First-principles data

Task: estimate the HSE06 result for SrPtO3 (P63mc) (on the lattice of SrNiO3) (remark: without LO-TO splitting).
Answer: highest optical phonon frequency at Γ 711 cm^-1